Simulation summary

the fcc Rh(111) / 4 atomic planes of fcc Al(111) / fcc Rh(111) junction (ordered from bottom to top, strained by ≤ 3.2%, parallel close-packed rows, top and bottom leads aligned) was studied in r2SCAN + Landauer transport (remark: this method missed its lab check on sharp joins of pure metals; an idealized interface; it has moments that may be an artifact), where its RA equals 0.937 fΩ m², its 1 − T̄ (T̄ = mean electron transmission probability) equals 67.2 % and its Landauer G/A equals 0.7169 ×10¹⁵ S/m².
the reaction cyclo[CH(SiH2)CHCHCHCH]* → cyclo[CH(SiH)CHCHCHCH]* + H* on Ni/Si-terminated NiSi(010) (axes b < a < c) was studied in r2SCAN+rVV10//rev-vdW-DF2 (remark: not checked against measurements), where its reaction energy at infinite separation of the adsorbed species equals -0.34 eV.
A C atom (in C8H10O2Ru; bonded to O and Ru, and to 3 Mo of the surface) of reacted tricarbonyl(2,3-dimethylbutadiene)ruthenium (split into C8H10O2Ru (on Mo and O) and CO (on Mo)) on Mo(110) surface with a 1/2 ML (2×1) oxygen overlayer in threefold sites (surface concentration Γ = 0.89 nm⁻²) was studied in r2SCAN+rVV10 (remark: other products may be lower), where its d(C–O) equals 1.26 angstrom, its d(C–Ru) equals 2.02 angstrom, its shortest adsorbate–surface C–Mo distance equals 2.05 angstrom, its longest C–Mo(surf) bond length equals 2.55 angstrom and its vertical offset Δz from the highest non-H atom of the pre-adsorption surface equals 0.5 angstrom.
breakdown of RuO3(OH) already adsorbed on ruthenium (10-11) into RuO3* and OH* was studied in optB88-vdW//rev-vdW-DF2 (remark: the same calculation in rev-vdW-DF2 missed its lab check; a bond is so stretched that an adsorbate may be little more than its pieces), where its intrinsic activation energy of the surface step, from the adsorbed reactant equals 0.44 eV.